At the ωB97X-D3(BJ) level, gaseous Mo((CH3)3CN)2(N(CH3)2)(CH3) shows an electric dipole magnitude of 1.49 D.

At the ωB97X-D3(BJ) level, gaseous Hf(C2H5)3F shows an electric dipole magnitude of 1.39 D.

At the ωB97X-D3(BJ) level, gaseous W(CH3CH2O)Cl5 shows an electric dipole magnitude of 4.67 D.

According to ωB97X-D3(BJ), gaseous Ta(C2H5)(CH3)3Cl has an electric dipole magnitude of 1.81 D.

According to ωB97X-D3(BJ), gaseous BBr2F has an electric dipole magnitude of 0.29 D.

At the ωB97X-D3(BJ) level, gaseous WH2F4 shows an electric dipole magnitude of 0.91 D.

According to ωB97X-D3(BJ), gaseous MoO(OOH)Cl2 has an electric dipole magnitude of 3.34 D.

At the ωB97X-D3(BJ) level, gaseous Al(PH2)F2 shows an electric dipole magnitude of 1.62 D.

At the ωB97M-V without VV10//ωB97X-D3(BJ) level, gaseous Hf(OMe)4(PMe3) (name: tetramethoxo(trimethylphosphine)hafnium) shows a permanent dipole moment (PDM) of 2.51 D.

According to rev-vdW-DF2, gaseous Ti(C13H21)2H (C13H21 has SMILES Cc1c(C)c(C)[c-](C(C)(C)C)c1C) (from the crystal with space group P-1, 4 formula units per primitive cell, an ordered model of a disordered crystal) has a magnitude of the molecular dipole of 1.73 D and a mean Ti-C bond length of 2.359 Å.

At the ωB97X-D3(BJ) level, gaseous Cu(SiCl3)(acac) (acac: acetylacetonate) shows an electric dipole magnitude of 5.96 D.

At the ωB97X-D3(BJ) level, gaseous Ga(OH)F2 shows an electric dipole magnitude of 2.05 D.

At the ωB97M-V without VV10//ωB97X-D3(BJ) level, gaseous BPhCl2 (name: dichloro(phenyl)borane) shows a permanent dipole moment (PDM) of 2.33 D.

At the ωB97X-D3(BJ) level, gaseous TaBr2Cl3 shows an electric dipole magnitude of 0.17 D.

At the ωB97X-D3(BJ) level, gaseous Ta(CH3S)Cl4 shows an electric dipole magnitude of 2.20 D.

At the ωB97X-D3(BJ) level, gaseous GeH2ClSiCl3 shows an electric dipole magnitude of 1.72 D.